- PdHg(001) in No. 198, t_film = 7.8 Å: r2SCAN+D3(BJ)-ATM+SOC N(E) within ~0.2 eV of EF 0.355 states/eV per atom
- CaLaNi4Ge2(11-20) in No. 187, t_film = 6.1 Å: r2SCAN (remark: doubtful) N(E) within ~0.2 eV of EF 0.612 states/eV per atom
- MgLa2Al in No. 225: PBEsol N(E) within ~0.2 eV of EF 0.820 states/eV per atom, average Fermi velocity 2.918 10⁵ m/s
- AgCu6 in No. 71: vdW-DF-cx N(E) within ~0.2 eV of EF 0.269 states/eV per atom
- LaAg4Al2, (100)-oriented film, around 10 Å in thickness, indices relative to the ordered structure's axes, outermost Ag exchanged for Au: HSEsol (remark: doubtful) N(E) within ~0.2 eV of EF 0.399 states/eV per atom
- PtCu3(111) in No. 221, t_film = 4.2 Å: PBEsol (remark: doubtful) N(E) within ~0.2 eV of EF 0.481 states/eV per atom
- Hf2Nb3C2N3(100) in No. 12, t_film = 18.4 Å: PBEsol N(E) within ~0.2 eV of EF 0.434 states/eV per atom
- BaLaAu4 in P6/mmm, (11-20) surface, 4.8 Å film: PBEsol (remark: doubtful) N(E) within ~0.2 eV of EF 0.451 states/eV per atom
- Nb2CuSi2 in Immm, (100) surface, 3.7 Å film: PBEsol N(E) within ~0.2 eV of EF 1.041 states/eV per atom
- Ir3Zn(11-20) in No. 187, t_film = 4.1 Å: LDA N(E) within ~0.2 eV of EF 1.466 states/eV per atom
- Ni8ZnSi2(001) in No. 71, t_film = 15.8 Å: r2SCAN+rVV10 N(E) within ~0.2 eV of EF 0.887 states/eV per atom
- BaPdGe3, (100)-oriented film, about 9 Å thick, with platinum in place of the outermost palladium: PBEsol (remark: doubtful) N(E) within ~0.2 eV of EF 0.424 states/eV per atom
- MgAg3, (0001) film, about 7 Å thick, with Cd for the outermost Ag: BLYP N(E) within ~0.2 eV of EF 0.359 states/eV per atom
- ScGe, (001) film, about 10 Å thick, with Y for the outermost Sc: r2SCAN-L N(E) within ~0.2 eV of EF 0.740 states/eV per atom
- AuSnBi in F-43m, (110) surface, 7.2 Å film: HSE06 N(E) within ~0.2 eV of EF 0.217 states/eV per atom
- La5Ga4Al(101) in No. 123, t_film = 14.6 Å: optB88-vdW N(E) within ~0.2 eV of EF 0.708 states/eV per atom